Simulation summary

With r2SCAN+U, quasi-harmonic to first order, we obtain for ScCrTeO6 (P-31c) a thermal expansion along c at 300 K by r2SCAN+U of 7.5 10⁻⁶/K.